First-principles data

Formula, Space group, System, Functional, Electron affinity [eV]
PtPd₃Se₈, "C2/m, No. 12", "2D form, 1 ML", rVV10, 5.01